lead(II) zirconate (space group Imma), Nb at the Zr position, 1-in-6 replacement / vdW-DF-C09 (remark: doubtful: it includes the strain energy of another functional's geometry) / substitution energy 2.78 eV
Sc₃FeSi₃ (space group C2/m), Hf at the Sc position (10-fold site), 1-in-18 replacement / HSE06 hybrid DFT / substitution energy -0.10 eV
Mg2GeSiN4 (space group Pmn21), Bi substituting for Si, 1 in 4 / r²SCAN+rVV10 / substitution energy 6.57 eV
FeCo₂NiB₄ (space group Pm), Ru at the Fe position, 1-in-4 replacement / HSE06 hybrid DFT / substitution energy -0.98 eV
Sc2PdCuAl4 (space group Amm2), Ti substituting for Sc (next to 10 Al and 3 Cu), 1 in 8 / HSE06 hybrid DFT / substitution energy 1.01 eV
Ge₆STe₅ (space group P1), P at the Te position (site 4 of 5), 1-in-10 replacement / HSE06 hybrid DFT / substitution energy 0.77 eV
Mg₂Pb₃S₅ (space group C2/m), Na at the Mg position, 1-in-6 replacement / BEEF-vdW (remark: doubtful) / substitution energy 1.01 eV
Y6RuIn2 (space group P31m), Zr substituting for Y (14-fold site), 1 in 18 / PET-OMat-S (machine-learned potential) / substitution energy 0.06 eV
Hf₃NbAl₈ (space group Cm), Zn at the Al position (site 2 of 4), 1-in-24 replacement / OFR2 (remark: doubtful: it includes the strain energy of another functional's geometry) / substitution energy -0.23 eV
Ba₂AgO₃ (space group Immm), C at the O position (next to 2 Ag), 1-in-15 replacement / r²SCAN+D3(BJ) (remark: doubtful: it includes the strain energy of another functional's geometry) / substitution energy 7.16 eV
Sn3Ge3Se2Te4 (space group P1), Al substituting for Ge (site 3 of 3), 1 in 6 / HSE06 hybrid DFT (remark: doubtful: it includes the strain energy of another functional's geometry) / substitution energy -0.13 eV
scheelite calcium wolframate, Au at the W position, 1-in-8 replacement / HSE06 hybrid DFT / substitution energy 14.89 eV
Ga₂S₂Te (space group I4₁md), Cu at the Ga position, 1-in-16 replacement / DFT-LDA (remark: doubtful: it includes the strain energy of another functional's geometry) / substitution energy 2.53 eV
RhZnSb (space group F4̄3m), Bi at the Sb position, 1-in-8 replacement / MACE-MPA-0 (machine-learned potential) / substitution energy 0.47 eV
tetragonal indium(II) telluride, Hf at the In position (10-fold site), 1-in-16 replacement / r2SCAN meta-GGA (remark: doubtful: the cell's symmetry or starting geometry may have kept it from a lower structure) / substitution energy 1.50 eV
TaMn₂Si (space group Fm3̄m), Ge at the Si position, 1-in-8 replacement / HSE06 hybrid DFT (remark: doubtful: it includes the strain energy of another functional's geometry) / substitution energy 0.21 eV